Computed values

Formula, Case, Functional, Remark, Result
"ZnEt2 adsorbed on hydroxylated wurtzite ZnO(0001), with 5.6 bridging OH per nm²", "undissociated, 0.92 molecules/nm²", r2SCAN+rVV10, "the slab has an unscreened polarization field; at best metastable, as a reacted form is lower in r2SCAN+rVV10; a bond of the surface opens", deformation energy of the surface 1.58 eV; deformation energy of the adsorbate 1.43 eV; interaction energy of the deformed adsorbate and surface -4.60 eV; nonlocal dispersion term of the adsorption energy -0.53 eV
monoclinic (P21/c) HfO2 where Y and Ti occupy 6.25% and 3.12% of the cation sites and compensating vacancies occupy 1.56% of the O sites, "fully relaxed Hf29Y2TiO63 supercell, one special quasi-random structure", GGA-PBEsol, not checked against measurements, shortest edge of the pseudocubic cell 5.123 Å; middle edge of the pseudocubic cell 5.180 Å; longest edge of the pseudocubic cell 5.278 Å